1. YScCu2O2Te2 (space group #99): DFT (PBEsol) lattice parameter along the a axis 3.851 angstrom, lattice constant c 9.263 angstrom, mass density 6.627 g/cm3, average distance from each atom to its closest neighbor 2.385 angstrom
2. NaCuSe (space group #187): vdW-DF lowest optical phonon frequency at Γ (imaginary shown as negative) 77.76 1/cm
3. CsRbKBi (space group #216): PBEsol+D3 formation energy -0.41 eV per atom
4. tetragonal CHN: HSE06+D3 lattice constant c 4.251 angstrom, mass density 1.078 g/cm3, average distance from each atom to its closest neighbor 1.105 angstrom, min. C–1NN distance 1.083 angstrom, longest center-to-vertex distance in the C coordination polyhedron 1.149 angstrom; vs lab value: c = 4.34 Å (tetragonal, 193 K)
5. Pd3Zn (space group Pm-3m), +1.5% biaxial strain in the (001) plane: DFT (PBEsol) DOS within ~0.2 eV of EF 1.023 states/eV per atom, ⟨vF⟩ 3.570 10⁵ m/s, strain energy 2.102 meV per atom, average in-plane stress (tensile positive) 1.295 GPa
6. Cd4HgSSe4 (space group #160), +0.8% (0001) biaxial strain: DFT (PBEsol) (remark: doubtful: the gap is so narrow that the bands may be crossed or inverted) computed energy band gap 0.04 eV
7. SiS2 (silicon disulfide) (space group #14): r2SCAN+D3(BJ) Si–neighbour distance averaged over the 4 closest atoms 2.133 angstrom
8. Ca3W2As6 (space group I4/mmm): DFT (r2SCAN) (remark: without LO-TO splitting) maximum zone-center phonon frequency (no LO-TO splitting) 322 1/cm
9. TiTa3Si2 (space group #42), +1.5% (001) biaxial strain: DFT (r2SCAN) lowest optical phonon frequency at Γ (imaginary shown as negative) 109.5 1/cm
10. AlTi5 (space group #187), P = 10 GPa: DFT (r2SCAN) DOS within ~0.2 eV of EF 0.785 states/eV per atom
11. Cd6MgTe7 (space group #160): PET-OMat-S (machine-learned potential) bulk modulus B 35 GPa
12. SiGe (space group #146), P = 5 GPa: DFT (r2SCAN) lattice parameter along the a axis 9.425 angstrom, lattice constant c 5.773 angstrom, mass density 4.519 g/cm3, average distance from each atom to its closest neighbor 2.353 angstrom, min. Ge–1NN distance 2.351 angstrom, longest center-to-vertex distance in the Ge coordination polyhedron 2.436 angstrom
13. GaAl3P3Sb (space group #25): GW (G0W0 from r2SCAN) computed energy band gap 1.57 eV
14. Y2O3 (space group Pbcn), at 15 GPa: DFT (PBEsol) computed energy band gap 4.38 eV; vs lab value: Y2O3 (Ia-3) at ambient pressure: band gap = 5.6 eV (approximate value)
15. CsKPdI3Cl (space group #6): HISS isotropic aggregate VP 2.002 km s⁻¹, S-wave velocity of the polycrystalline material 1.117 km s⁻¹, elastic Debye temperature θD 105.5 K
16. ZrPt4Sn (space group #216): DFT (PBEsol) formation energy -0.56 eV per atom